We ran PBEsol on Ru3IrNiAl5 (P4mm) and found that its bulk modulus is 214 GPa.
We ran r2SCAN-L on orthorhombic In3Nb5 (Cmmm) (on the lattice of Hf5In3) and found that its density of states within about 0.2 eV of the Fermi level is 0.873 states/eV per atom.
We ran r2SCAN on Ca2OsBiO6 (R-3) (-2% biaxial strain in the (0001) plane) and found that its magnetic moment is 0.30 μB/atom.
When CrV2Te4 (Cm) is calculated with PET-OMat-S (machine-learned potential) (remark: doubtful: it relaxed to a cell whose proportions differ from the given one's by over 8%), the formation energy is -0.26 eV/atom.
When Ni6AlTe2 (I4mm) is calculated with PBEsol, the formation energy is -0.31 eV/atom.
We ran PBEsol on monoclinic Al7Cu6Ni (P2/m) and found that its lowest optical phonon at the zone centre (negative if imaginary) is 54.08 cm⁻¹.
We ran PBEsol on tetragonal In4MnPd5 (P4/mmm) (on the lattice of Mg4MnPd5) (remark: doubtful: two programs disagree under PBEsol) and found that its density of states within about 0.2 eV of the Fermi level is 0.374 states/eV per atom and its largest spin moment on one atom is 3.761 μB.
When hexagonal Cl2ILi (P6_3/mmc) (at 2 GPa) is calculated with LDA, the volume is 23.3 Å³/atom.
When orthorhombic Be3Mg2Se4Te (Imm2) is calculated with PBEsol, the volume is 21.4 Å³/atom.
We ran SevenNet-0 (machine-learned potential) on V6SnGe (Pm-3) (remark: without LO-TO splitting) and found that its highest zone-center phonon is 224 cm-1.
We ran MEAM (force field) on tetragonal Cu3Pt (P4/nmm) (+2.4% biaxial strain in the (001) plane) (remark: doubtful: it relaxed to a cell whose proportions differ from the given one's by over 8%) and found that its energy relative to the unstrained cell is 7.535 meV/atom and its mean in-plane stress, positive in tension is 3.867 GPa.
When CmPt2 (Fd-3m) is calculated with WC, the magnetic moment is 2.31 μB/atom.